crystal & symmetry & system & theory & remark & result \\
\hline
a Ge dangling bond (backed by two Si and one Ge) near the interface of SiO2 on relaxed Si0.75Ge0.25(001) & - & 0.9 Å into the Si0.75Ge0.25 from interface 1, total charge 0, reaction: Ge• + HF → Ge-F + H & r2SCAN+rVV10 + transition-state theory with a kT/h prefactor & one path at one site in one model; the released atom ends up bonded, not free; the products have a lower arrangement; not checked against measurements & zero-point-corrected log10 of the reverse reaction rate in s⁻¹ at 125 °C 3.4; zero-point-corrected log10 of the reverse reaction rate in s⁻¹ at 400 °C 7.5 \\
structurally rearranged amorphous SiO2 carrying free OH groups after adsorbing 4.1 HCl molecules per square nanometer & - & in-plane supercell area: 1.45 nm2 & HSE06//r2SCAN+rVV10 & a rebuilt layer, which a real surface needn't reach; one patch of a glass that a learned potential made & change in the vacuum level from the unmodified surface, with potentials aligned deep in the slab 0.58 eV \\
amorphous mixed oxide of indium, gallium and zinc in the atomic proportions 2:3:1 & - & O atom (of a hydroxyl; neighbours Ga at 1.95 Å (which has 5 O), In at 2.18 Å (6 O), In at 2.51 Å (5 O); H at 0.982 Å; 0.98 Å from the defect) at interstitial H (charge -1; as a hydroxyl; nearest metals Ga at 2.5 Å, In at 2.6 Å, In at 2.7 Å, In at 3.0 Å and In at 3.2 Å) & r2SCAN ΔSCF & a learned potential made the glass; it may ionize in a larger cell; metals trap two of the electrons, and in HSE06 such forms are almost never as stable as charge +1; without the cell's charged background, about 0.2 eV higher per unit of positive charge & O 1s BE shift vs. mean O BE of the defect-free film 1.42 eV \\
non-crystalline Ga2O3 & - & O atom (bonded to 3 Ga; 3.08 Å from the defect) (the higher in coupling of 2 such) at interstitial H (charge -1; as a hydroxyl; nearest metals Ga at 2.4 Å, Ga at 2.6 Å, Ga at 2.6 Å, Ga at 2.7 Å and Ga at 2.8 Å) & LAK on r2SCAN geometries & such values missed their lab check; a learned potential made the glass; metals trap two of the electrons; includes a lasting rearrangement of the glass & nuclear quadrupole coupling constant C_Q of ¹⁷O 4.21 MHz \\
bimolecular gas-phase abstraction step Br + Ga(C2H5)3 → Ga(CH3CH)(C2H5)2 + HBr & - & - & ωB97M-V//ωB97X-D3(BJ) & - & Eckart κ(T) for the highest transition state at T = 100 °C 1; Eckart κ(T) for the highest transition state at T = 200 °C 1; Eckart κ(T) for the highest transition state at T = 300 °C 1; Eckart κ(T) for the highest transition state at T = 400 °C 1 \\
single Pd adatom at a type-A step edge (square microfacet) of Cu(111) & - & - & RPBE & the same calculation in r2SCAN+rVV10 missed its lab check on metal adatoms & E_ads at the step foot (vs. free atom, negative = bound) -3.227 eV \\
3C-silicon carbide & F-43m & Er atom occupying a Si lattice site (ErSi), neutral charge state, 1 unpaired electron, defect concentration 1 × 10²⁰ cm⁻³ & r2SCAN + T-matrix and Boltzmann transport & this method missed its lab check; leaves out scattering by the defect's spin or reorientation; may not be converged in the phonon mesh & κ_lat at 300 K with the defects modeled as pure mass disorder 183 W/mK; κL (300 K, defect IFC perturbation only) 222 W/mK \\
amorphous InGaZnO4 (cooled at 3 K/ps) & - & Zn atom (neighbours O at 1.90, 1.94 and 2.07 Å; H at 1.74 Å; nearest metal Ga at 3.18 Å; 1.74 Å from the defect) at an O vacancy holding one H (charge +1; as H on metal; the missing O was bonded to 1 In, 1 Ga and 1 Zn; nearest metals Zn at 1.8 Å, In at 2.0 Å, Ga at 2.5 Å, Ga at 3.3 Å and In at 3.7 Å) & LAK ΔSCF on r2SCAN geometries & not checked against measurements; a learned potential made the glass; without the cell's charged background, about 0.2 eV higher per unit of positive charge & Zn 2p BE shift vs. mean Zn BE of the defect-free film 0.50 eV \\
HCl adsorbate on Si-terminated NbSi2(10-12) bearing 13.7 F atoms nm⁻² & - & periodic surface cell of 1.53 square nanometres & rev-vdW-DF2 & the surface itself rearranges; may include a further rebuilding of the surface & intramolecular Cl–H bond length of the adsorbed species 1.30 Å \\
aqueous conversion of [ReO3(C2H4O2)(OH)] (distorted trigonal bipyramidal, singlet, ligand bound by 1 carboxyl O, protonated at carboxyl O) to [ReO3(C2H3O2)(H2O)] (octahedral, singlet, ligand bound by 2 carboxyl O) & - & balanced by liquid water; ligand, in any protonation state: acetate & r2SCAN-D4/SMD//B3LYP-D4 with no outer waters & not checked against measurements & Gibbs energy change under standard-state conditions at 25 °C -3.0 kJ mol⁻¹ \\
boron arsenide & F-43m & substitutional C solute on the B site at a coherent (111) twin boundary, rotational twin, charge state +1 & HSE06 on r2SCAN geometries (VASP) & not checked against measurements; uncertain by about 0.005 eV from the potential step across the fault & dopant segregation energy at the site closest to the fault plane, taken from the side of the polar fault with the lower dopant energy, negative values meaning segregation is favored 0.013 eV \\
an O vacancy holding one H in amorphous Sn-Zn oxide (Sn:Zn = 1:1) & - & 12 sampled sites that can trap electrons, Fermi level at the conduction band minimum & HSE06 & a learned potential made the glass; not checked against measurements & fraction of sites where charge state +1 has the lowest formation energy 83 %; fraction of sites where charge state -1 has the lowest formation energy 17 % \\
interstitial O near the interface of amorphous Al2O3 on monolayer MoS2 & - & 2.1 Å into the amorphous Al2O3 from interface 1, bonded to 1 Al + 1 O at charge +2, bonded to 2 Al + 1 H at charge -2, Fermi level at the VBM of monolayer MoS2, against O2 molecules & HSE06+D3(BJ) & one site in one model; includes a wider rearrangement of the stack; not converged with the cell's size; an unsure charge correction; not checked against measurements & E_f (q = +2) 0.13 eV \\
ordered Ga0.75Al0.25P & P-43m & Zn atom occupying a Ga lattice site (ZnGa), ordered alloy, under the most favorable growth conditions for the defect, Δμ_Zn = -0.2 eV and Δμ_Ga = -0.65 eV relative to the elemental phases & r2SCAN with HSE06 band edges + a hydrogenic model with r2SCAN's band mass & not checked against measurements & formation energy E_f of the defect with charge 0 for a Fermi level at the top of the valence band 1.02 eV \\
monoclinic (P21/c) Hf0.5Zr0.5O2 with Zn on 6.25% of the cation sites and W on 6.25% of the cation sites & - & stress-free, one quasi-random Hf14Zr14Zn2W2O64 cell & HSE06 on r2SCAN+rVV10 geometries & not checked against measurements & energy difference from the polar Pca2_1 phase, E − E(Pca2_1) -59.3 meV per formula unit \\
N dangling bond with three Ga back bonds close to the interface of Si3N4 on (1-100) GaN & - & GaN side of interface 1, d = 0.8 Å & HISS & one site in one model; the carrier is trapped on other atoms nearby; the same calculation in HSE06 failed its lab check on Si and SiC & effective correlation energy U for defect charge q = 0 0.44 eV \\